## FeCr2O4 (Fd-3m)
MS2 results
a-axis lattice constant: 8.351 Å
expt.: a = 8.37 Å (H1_1 (spinel type), diffraction)